{"formula": "supported In_6 cluster on bare GaAs(110)", "case": "lowest-lying isomer found, unreacted with the support", "xc": "rev-vdW-DF2", "remark": "the same calculation in r2SCAN+rVV10 missed its lab check; a cluster changed between flat and heaped in this method; the flat form isn't level", "Eb/n relative to isolated adatoms (positive = attractive) [eV]": 0.34, "Eb/n relative to isolated gas-phase atoms (positive = bound) [eV]": 2.25, "E_4 + E_2 − EN (adsorbed clusters, N the total number of atoms) [eV]": 0.64, "E_3 + E_3 − EN (adsorbed clusters, N the total number of atoms) [eV]": 0.85}
{"formula": "hydroxylated α-cristobalite SiO2(101) (single silanols, 4.9 OH/nm²)", "case": "band of the Si-O stretch of OH bonded to Hf and Si (one mode per cell) at the reacting site after the step O-HfCl3* + iPrOH → O-HfCl2(OiPr)* + HCl (earlier: HfCl4 binds at O-H and loses Cl as HCl), 1.6 nm² surface cell", "xc": "r²SCAN+rVV10", "remark": "such values missed their lab check in r2SCAN+rVV10; the product may have lower forms", "harmonic frequency [cm⁻¹]": 843}
{"formula": "amorphous InGaZnO_x (In/Ga/Zn molar ratio 1/1/4)", "case": "O atom (bonded to 4 Zn; 3.17 Å from the defect) at an O vacancy with one H 2.1 Å away (charge -1; as H on metal; the missing O was bonded to 1 Ga and 2 Zn; the metals nearest to the vacant site are Ga at 1.5 Å, Zn at 1.6 Å, Zn at 1.9 Å, Ga at 3.3 Å and Zn at 3.4 Å)", "xc": "LAK on r²SCAN geometries", "remark": "such values missed their lab check; a learned potential made the glass; it may ionize in a larger cell; metals trap two of the electrons, and in HSE06 such forms are almost never as stable as charge +1", "NQCC C_Q for ¹⁷O [MHz]": 1.33}
{"formula": "OH⁻ attack on Si(OH)3-F in water leading to Si–F cleavage", "case": "A-type (associative) path, +1 explicit H2O, 1 M etchant", "xc": "ωB97M-V/SMD//B3LYP-D4", "remark": "this method missed its lab check; the change with temperature is unreliable; with so few waters the barrier may be far off", "activation free energy at 80 °C (largest rise from the reactants or any earlier minimum) [kJ mol⁻¹]": 46.7, "log10 of the Eyring rate constant per bond (s⁻¹) at 80 °C and 1 M etchant": 6.0}